DFT results

We ran PET-OMAD-S (machine-learned potential) on rhombohedral CaYIr₃Rh intermetallic in R3m, no. 160 and found that its K_0 is 175 GPa.
We ran PBEsol on monoclinic Sn₄Mg₂Te₂SSe₃ in Cm, no. 8 and found that its E_form is -0.6 eV/atom.
When trigonal silver aluminum selenide (AgAlSe₂) in P3m1, no. 156 is calculated with PBEsol on HSE06 bands+SOC, the isotropic average of the electron mobility at room temperature is 277.0 cm² V⁻¹ s⁻¹, the basal-plane electron mobility at room temperature is 247.2 cm² V⁻¹ s⁻¹, the c-axis component of the electron mobility tensor at room temperature is 336.6 cm² V⁻¹ s⁻¹, the directionally averaged electron mobility in the plane of the applied strain at room temperature is 247.2 cm² V⁻¹ s⁻¹, the electron mobility perpendicular to the strained plane at room temperature is 336.6 cm² V⁻¹ s⁻¹ and the μ_p at room temperature (isotropic average) is 16.45 cm² V⁻¹ s⁻¹.
When rhombohedral ZrSn₂SiO₆ in R3, no. 146 is calculated with vdW-DF-cx, the electron band mass is 1.01 m_e.
We ran LDA on PbTe in P63/mmc and found that its highest zone-center phonon frequency of the computed cell is 109.4 1/cm.
When trigonal strontium arsenide (Sr₃As₂) in P3̄m1, no. 164 is calculated with vdW-DF3-opt2, the C13 is 29.43 GPa, the C33 is 31.97 GPa, the C44 is 28.65 GPa, the Poisson's ratio (Hill) is 0.293, the longitudinal wave velocity of the polycrystalline aggregate is 3.666 km s⁻¹ and the isotropic aggregate V_S is 1.983 km s⁻¹.
We ran LDA on rhombohedral rubidium cesium gold phosphide (RbCs₄AuP₂) in R3̄m, no. 166 and found that its C13 is 7.90 GPa, its C33 is 54.06 GPa, its C44 is 5.34 GPa, its Poisson's ratio (Hill) is 0.335, its longitudinal wave velocity of the polycrystalline aggregate is 2.542 km s⁻¹ and its isotropic aggregate V_S is 1.265 km s⁻¹.
When lonsdaleite Ge (-3% uniaxial strain along [1-100]) is calculated with PBEsol, the strain energy is 8.386 meV per atom and the stress along the uniaxial loading direction (positive for tension) is -3.918 GPa.
When tetragonal calcium tin selenide (Ca₃SnSe₄) in P4/mmm, no. 123 (at 0.5 GPa) is calculated with HISS, the calculated smallest valence-to-conduction band gap at the same k-point is 0.758 eV.
When cubic Y₂CuAu intermetallic in Fm3̄m, no. 225 is calculated with r2SCAN, the volume is 22 Å³ per atom.
When orthorhombic tin germanide (Sn₃Ge₅) in Pmm2, no. 25 is calculated with LDA, the volume is 26 Å³ per atom.
When monoclinic SnZnCu₂Se₃Te in Cm, no. 8 (+2.4% biaxial strain in the (001) plane, other dimensions held) is calculated with r2SCAN (remark: without LO-TO splitting), the ω_max(Γ) is 206 1/cm.
We ran HSE06 on orthorhombic TaMnIrRh intermetallic in Pmmm, no. 47 (remark: doubtful: it relaxed to a cell whose proportions differ from the given one's by over 8%) and found that its magnetic moment is 1.0 Bohr magnetons per atom.
When rhombohedral magnesium mercury zinc oxide (Mg₂HgZn₂O₅) in R3m, no. 160 (at 12 GPa) is calculated with CHGNet 0.3.0+D3(BJ) (machine-learned potential), the lowest ω_opt(Γ) (< 0 if imaginary) is -63.68 1/cm.
When tetragonal Hf₂RhPt₃ intermetallic in P4mm, no. 99 is calculated with MACE-MPA-0 (machine-learned potential), the C11 is 161.0 GPa, the C12 is 161.7 GPa, the C13 is 101.5 GPa, the C33 is 194.1 GPa and the C44 is 41.46 GPa.
When monoclinic tantalum niobium arsenide (TaNb₃As₄) in C2, no. 5 is calculated with PBEsol, the isotropic aggregate V_S is 3.272 km s⁻¹ and the Debye temperature Θ_D from the average sound velocity is 420.6 K.
When orthorhombic potassium sodium calcium hydride (KNa₂CaH₅) in Immm, no. 71 is calculated with r²SCAN+D4, the volume is 17 Å³ per atom.
We ran PET-MAD-S 1.6 (machine-learned potential) on tetragonal potassium gold hydride (KAuH₃) in I4/mmm, no. 139 and found that its E_form is -0.2 eV/atom.
When cubic IrAuIn₂ intermetallic in Fm3̄m, no. 225 is calculated with PBEsol, the calculated band gap E_g is 0.0 eV.
When stannite-type SnCdCu₂S₄ is calculated with r2SCAN, the volume is 21 Å³ per atom.
When trigonal AlIn₅P₄As₂ in P3m1, no. 156 (+2.4% biaxial strain in the (0001) plane, other dimensions held) is calculated with HSE06, the calculated band gap E_g is 1.0 eV.
We ran DD-r²SCANH on rhombohedral strontium lanthanum tin oxide (SrLa₂SnO₆) in R3, no. 146 (on the lattice of CaLa2SnO6) and found that its calculated smallest valence-to-conduction band gap at the same k-point is 7.105 eV.
When orthorhombic BiYOS₂ in Ima2, no. 46 is calculated with BLYP, the E_form is -1.7 eV/atom.
When hexagonal Ti₆HfAl intermetallic in P6̄m2, no. 187 is calculated with optB88-vdW, the volume is 18 Å³ per atom.
When Al5PAs2Sb2 in R3m is calculated with PBEsol, the K_0 is 65 GPa.
We ran PBEsol on orthorhombic VNi₂ intermetallic in Cmcm, no. 63 (on the lattice of NbNi2) and found that its calculated band gap E_g is 0.0 eV.
We ran PBEsol on trigonal sodium thorium arsenide (Na₂ThAs₂) in P3̄m1, no. 164 (+1.2% biaxial strain in the (11-20) plane) and found that its calculated smallest valence-to-conduction band gap at the same k-point is 1.464 eV.
We ran LDA on rhombohedral lanthanum scandium indium oxide (La₂ScInO₆) in R3̄, no. 148 and found that its harmonic average of the effective mass of holes over crystal directions is 1.211 m_e.
We ran LDA+SOC on tetragonal Pt₅Mg intermetallic in P4/mmm, no. 123 and found that its calculated band gap E_g is 0.0 eV.
We ran HISS on RePt3 in I4/mmm and found that its volume is 15 Å³ per atom.
We ran HSE06 on rhombohedral rubidium gallium indium chloride (RbGaIn₂Cl₆) in R3, no. 146 (on the lattice of RbScIn2Cl6) (remark: without LO-TO splitting) and found that its ω_max(Γ) is 276 1/cm.
We ran PBEsol on rhombohedral ZnNaSeH in R3̄m, no. 166 (+0.75% biaxial strain in the (11-20) plane) (remark: without LO-TO splitting) and found that its ω_max(Γ) is 1627 1/cm.